DFT results

monoclinic LaScSi2O7 (space group No. 5), at the lattice parameters of LaLuSi2O7 / revPBE (remark: doubtful) / hole mass (harmonic mean over directions): 2.175 m_e